First-principles data

Task: estimate the r2SCAN result for the θ-CuAl2 (101)[010] symmetric tilt grain boundary with Mn replacing Cu (1.08 solute atoms per nm²) (remark: not checked against measurements; a lower structure of the clean boundary exists; the solute's site lies off the boundary plane).
Answer: segregation energy from the same sort of site in bulk CuAl2 (negative if bound) (most stable site) -0.03 eV